HISS predicts that TaNbPd4 [Cmmm] has a theoretical energy gap of 0.0 eV.
DFT-HSE06 gives a neutral missing tantalum atom (v_{Ta}) in hexagonal TaFeB4 [P6/mmm, no. 191] (24-site supercell) a density of electronic states g(E) within roughly 0.4 eV on either side of the Fermi level of 0.229 states/eV per atom.
DFT (LDA) gives a (110)-oriented surface of cubic KVCl6 [F-43m, no. 216] (t_film = 13.6 Å) (remark: doubtful: it includes the strain energy of another functional's geometry) a specific surface energy of 0.1 J/m^2.
DFT-PBEsol gives a neutral missing copper atom (v_{Cu}) in hexagonal PdAu3Cu2In3 [P-62m, no. 189] (27-site supercell) a density of electronic states g(E) within roughly 0.4 eV on either side of the Fermi level of 0.341 states/eV per atom.
DFT-HSE06 predicts that a neutral missing nickel atom (v_{Ni}) (10-fold site) in monoclinic YCo4Ni8 [C2/m, no. 12] (26-atom cell, μ_i = μ_i(pure element)) (remark: doubtful: it includes the strain energy of another functional's geometry) has a formation energy of 1.2 eV.
HSEsol gives trigonal MgPbSnSe3 [P3m1, no. 156] a theoretical energy gap of 0.5 eV.
DFT-HSE06 predicts that tetragonal Ba2HfS2Se2 [I4/mmm, no. 139] has an electron effective mass m* of 0.27 mₑ.
DFT-HSE06 gives the (11-20) surface of ZrTiC2 [R-3m] (9.5 Å film) a theoretical energy gap of 0.0 eV.
DFT-r2SCAN gives a (100)-oriented surface of tetragonal LaYSbO2 [I4mm, no. 107] (t_film = 3.9 Å) an electron work function of 3.9 eV.
LDA (VWN) gives platinum-site gold (Au_{Pt}) in cubic SrPt4Ge12 [Im-3, no. 204] (Au doping level: 25%) (remark: doubtful: the average over energy may be far from the value at the Fermi level itself, and can even change the other way) a density of electronic states g(E) within roughly 0.4 eV on either side of the Fermi level of 0.449 states/eV per atom.
HISS gives a (110)-oriented surface of cubic MgScRhPd [F-43m, no. 216] (t_film = 4.5 Å) a density of electronic states g(E) within roughly 0.2 eV on either side of the Fermi level of 0.286 states/eV per atom.
r²SCAN+SOC gives monoclinic V2CuGa [P21/m, no. 11] (remark: doubtful: it includes the strain energy of another functional's geometry) a ΔE_f of -0.1 eV per atom.
DFT (LDA) gives Ta2ReS5Se [Cm] (remark: doubtful: it includes the strain energy of another functional's geometry) a ΔE_f of -1.1 eV per atom.
PET-OMat-S (machine-learned potential) predicts that Be6Mn8Si6O24SeS [P23] (remark: not the ground state) has an isotropic aggregate V_S of 3.617 km s⁻¹ and a Debye temperature Θ_D from the average sound velocity of 513.9 K.
DFT-r2SCAN predicts that trigonal Np2TaRh9 [P-3m1, no. 164] (remark: doubtful) has a NpRh3–TaRh3 mixing energy (Pm-3m endmembers as reference) of -9.557 meV atom⁻¹.
DFT-PBEsol predicts that a (001)-oriented surface of LuAlO3 perovskite (t_film = 7.6 Å) has an E_vac − E_VBM of 6.2 eV.
PET-OMAD-S (machine-learned potential) gives orthorhombic Ag2SiSTe2 [Cmc21, no. 36] a Voigt–Reuss–Hill shear modulus of 12.67 GPa, a Hill Young's modulus E_H of 34.85 GPa, a highest phonon frequency at q = 0 for the cell used in the calculation of 423.2 cm^-1, a ν_VRH of 0.375, an isotropic aggregate V_P of 3.337 km s⁻¹ and an isotropic aggregate V_S of 1.492 km s⁻¹.
DFT-PBEsol predicts that monoclinic Al6PAs3Sb2 [Pm, no. 6] has a Voigt–Reuss–Hill shear modulus of 35.92 GPa, a Hill Young's modulus E_H of 91.29 GPa, a ν_VRH of 0.271 and an empirical Vickers hardness estimate of 5.424 GPa.
DFT-HSE06 gives indium-site germanium (Ge_{In}) in cubic La6In2NO [Fm-3m, no. 225] (sublattice concentration 1/8) a density of electronic states g(E) within roughly 0.4 eV on either side of the Fermi level of 0.396 states/eV per atom.
vdW-DF gives a (10-10)-oriented surface of rhombohedral Nb3V3Pt2 [R32, no. 155] (t_film = 4.0 Å) a density of electronic states g(E) within roughly 0.2 eV on either side of the Fermi level of 1.143 states/eV per atom.
DFT-HSE06 gives tetragonal ordered Sc3Cu2Al0.5In0.5 [I4/mmm, no. 139] a theoretical energy gap of 0.0 eV.
DFT-HSE06 gives a (10-10)-oriented surface of trigonal GdLa2O3 [P-3m1, no. 164] (t_film = 6.1 Å) (remark: doubtful: the result may have an error that comes from the set-up or the analysis) a max. atomic spin moment m_s of 6.947 μ_B.
DFT-r2SCAN gives a (10-10)-oriented surface of hexagonal RhZn2Al6 [P-62m, no. 189] (t_film = 18.4 Å) an electron work function of 4.5 eV.
DFT (LDA) gives sulfur-site antimony (Sb_{S}) (site 2 of 3) in orthorhombic MgCu2SiS4 [Pmn21, no. 31] (sublattice concentration 1/16) (remark: doubtful: the moment doesn't fit the electron count, so bands are partly filled on this k-mesh) a net spin magnetic moment per cell of 0.533 μ_B and a max. atomic spin moment m_s of 0.092 μ_B.
r²SCAN+SOC predicts that silicon-site gallium (Ga_{Si}) (next to 2 Ge and 2 Si) in monoclinic Sn5Ge3Si4 [Pm, no. 6] (sublattice concentration 1/8) has a density of electronic states g(E) within roughly 0.4 eV on either side of the Fermi level of 0.130 states/eV per atom.
optB86b-vdW gives a (010)-oriented surface of monoclinic MgPd3P [P21/m, no. 11] (t_film = 7.8 Å) (remark: doubtful: it includes the strain energy of another functional's geometry) a specific surface energy of 1.3 J/m^2.
DFT-PBEsol gives Bi substituting for Sr in Sr3FeN3 [P63/m] (1 in 12) a density of electronic states g(E) within roughly 0.4 eV on either side of the Fermi level of 0.278 states/eV per atom, a degree of spin polarisation around E_F of -21.99 %, a net spin magnetic moment per cell of 0.932 μ_B and a max. atomic spin moment m_s of 1.436 μ_B.
PET-OMat-S (machine-learned potential) predicts that a (100)-oriented surface of tetragonal Co2Ni [I4/mmm, no. 139] (t_film = 3.7 Å) has a specific surface energy of 2.5 J/m^2.
rSCAN predicts that a neutral missing titanium atom (v_{Ti}) (next to 5 Ge, 2 Nb, 5 Si and 2 Ti) in monoclinic Ti3NbGe5Si3 [P2, no. 3] (36-site supercell) has a density of electronic states g(E) within roughly 0.4 eV on either side of the Fermi level of 0.380 states/eV per atom.
DFT-PBEsol gives Cs2MgMnF6 [P4/mmm] a mean atomic volume of 15 Å^3/atom.
DFT-r2SCAN predicts that germanium-site palladium (Pd_{Ge}) in tetragonal GeSe2 [I-42d, no. 122] (sublattice concentration 1/16) has a net spin magnetic moment per cell of 2 μ_B and a max. atomic spin moment m_s of 0.472 μ_B.
DFT-HSE06 predicts that arsenic-site selenium (Se_{As}) in trigonal ordered InP0.25As0.25Sb0.5 [P3m1, no. 156] (sublattice concentration 1/4) (remark: doubtful: it includes the strain energy of another functional's geometry) has a substitution energy E_sub of -0.1 eV.